DFT results

bare Cu(111) as against amorphous SiO2 with 4.1 × 10¹⁴ OH/cm², initial uptake of bis(cyclopentadienyl)cobalt after the inhibitor butanethiol (100 Pa; a layer with a one-molecule gap in each cell wherever it stays), P_prec = 10 Pa
functional: transition-state theory on rev-vdW-DF2//r2SCAN+rVV10 (no better than guessing on published processes)
remark: this method missed its lab check on sticking probabilities; first steps on ideal surfaces, not a film's selectivity; one patch of a glass that a learned potential made; the slab has a lower form; this approach missed its lab check on selectivity; uptake on Cu(111) is rough
orders of magnitude by which uptake on Cu(111) is faster than on SiO2 at 150 °C: -14.9
orders of magnitude by which uptake on Cu(111) is faster than on SiO2 at 250 °C: -13.3